freestanding (111)-oriented nonpolar Pbcn ZrO<sub>2</sub> thin film with a thickness of 5 cation layers, hkl in the 5.0 × 5.6 × 5.2 Å cell setting, NH-for-O substitution at 2 per 48 Å² on each face | r2SCAN+rVV10 (remark: not checked against measurements; the Pbcn crystal isn't quite a minimum; it may have no barrier to the lower form; only metastable) | expansion (+) or contraction (−) of the 1–2 cation layer spacing relative to bulk (numbering starts at the outermost layer, both faces averaged) -3.9 % | expansion (+) or contraction (−) of the 2–3 cation layer spacing relative to bulk (numbering starts at the outermost layer, both faces averaged) 0.9 %
a free-standing (-111) film of 5 cation layers cut from monoclinic (P21/c) HfO2, at +1.5% biaxial strain, bare | r2SCAN+rVV10 (remark: this method missed its lab check) | expansion (+) or contraction (−) of the 1–2 cation layer spacing relative to bulk (numbering starts at the outermost layer, both faces averaged) 0.4 % | expansion (+) or contraction (−) of the 2–3 cation layer spacing relative to bulk (numbering starts at the outermost layer, both faces averaged) 0.0 %
free-standing (100) slab of tetragonal (P42/nmc) Hf<sub>0.5</sub>Zr<sub>0.5</sub>O<sub>2</sub> with 5 cation layers, hkl relative to a 3.6 Å × 3.6 Å × 5.2 Å cell, alternating Hf and Zr cation planes, unpassivated | r2SCAN+rVV10 (remark: this method missed its lab check) | expansion (+) or contraction (−) of the 1–2 cation layer spacing relative to bulk (numbering starts at the outermost layer, both faces averaged) -24.6 % | expansion (+) or contraction (−) of the 2–3 cation layer spacing relative to bulk (numbering starts at the outermost layer, both faces averaged) 11.9 %